Calculated properties

We ran HSE on Li3InF6 [P21/c] and found that its calculated smallest direct band-gap energy E<sub>g</sub>,dir is 7.74 eV and its calculated band gap with SOC is 7.70 eV. We ran r²SCAN on Ti8Sn2C3N3 [P-3m1] and found that its E<sub>form</sub> is -1.23 eV/atom. When Bi<sub>14</sub>O<sub>34</sub>S<sub>5</sub> [C2] is calculated with r²SCAN, the m*<sub>DOS</sub>,h is 9.6 m₀, the valence-band effective DOS at room temperature is 7.5e+20 per cm³ and the valence-band separation E<sub>v1</sub> − E<sub>v2</sub> is 2.30 eV. We ran r²SCAN on Ir<sub>2</sub>V<sub>5</sub>Ti [P-4m2] and found that its colour parameter L* is 84, its a* is 1, its CIE 1976 b* coordinate is 3 and its CIELAB chroma C* is 3. We ran r²SCAN on Al<sub>23</sub>Ni<sub>6</sub>Y<sub>4</sub> [C2/m] and found that its free-carrier plasma frequency is 3.04 eV, its rms electron group velocity at E<sub>F</sub> is 4.73 ×10⁵ m/s, its ρ<sub>0λ</sub> product is 26.9 ×10⁻¹⁶ Ω m², its smallest intraband plasma frequency is 2.24 eV, its maximum plasma frequency is 4.00 eV and its product of bulk resistivity and mean free path (ρ<sub>0λ</sub>) along the optimal axis is 16.6 ×10⁻¹⁶ Ω m². We ran r²SCAN on ZrCrCuS<sub>4</sub> [Cm] and found that its net spin moment is 0.00 μB per atom. When RhPtBi4 [P21/c] is calculated with r²SCAN+rVV10, the ρ × λ (worst axis) is 21.0 ×10⁻¹⁶ Ω m². When Pt<sub>2</sub>Pd<sub>3</sub>Mn<sub>3</sub> [Cmmm] is calculated with r²SCAN, the net spin moment is 0.52 μB per atom. We ran r²SCAN on Ir<sub>3</sub>RuLa<sub>2</sub>Ge<sub>4</sub> [P-4m2] and found that its reflectance at a wavelength of 450 nm is 45 %, its reflectance at a wavelength of 550 nm is 50 %, its reflectance at a wavelength of 633 nm is 50 % and its reflectance at a wavelength of 650 nm is 51 %. We ran HSE on Co<sub>2</sub>CuCsCl<sub>8</sub> [R-3] and found that its maximum absolute site-projected moment within Co spheres is 2.51 Bohr magnetons and its maximum absolute site-projected moment within Cu spheres is 0.81 Bohr magnetons. We ran r²SCAN on In<sub>7</sub>Cu<sub>5</sub>Y [Imm2] and found that its ρ × λ (worst axis) is 20.9 ×10⁻¹⁶ Ω m². When Zn<sub>2</sub>MgTe<sub>3</sub> [Cc] is calculated with r²SCAN + SOC, the energy separation of the spin-split valence bands is 0.00 meV and the spin-orbit-induced spin splitting in the conduction band is 0.00 meV. When Sn<sub>4</sub>AuPt<sub>3</sub>La<sub>2</sub> [P-4m2] is calculated with r²SCAN, the atomic volume is 23.1 Å^3/atom. We ran r²SCAN on CrTi<sub>4</sub>Sb<sub>2</sub> [I4/mcm] and found that its E<sub>form</sub> is -0.38 eV/atom. We ran r²SCAN on LuB<sub>2</sub>C<sub>2</sub> [P4/mbm] and found that its ħω_p (intraband, unscreened) is 5.31 eV, its lowest plasmon frequency is 1.71 eV, its width of the transparent window on the high-energy side of the plasmon is 0.00 eV, its solar absorptance at zero transmittance is 46 %, its visible light transmittance of a 10 nm film is 63 % and its hyperbolic bandwidth is 0.17 eV. We ran r²SCAN+rVV10 on KLaSiS4 [P21] and found that its electron effective mass m<sub>e</sub>* along the b direction is 1.1 m₀, its electron effective mass along a direction 14° from [10−1] is 1.4 m₀ and its electron effective mass along a direction 2° from [101] is 3.5 m₀.